Computed values

crystal  symmetry  system  method  computed minimum direct band gap [eV]
YZnGaO4  R3m  ε_biax = +1.6% in the (10-10) plane  DFT-HSE06  4.094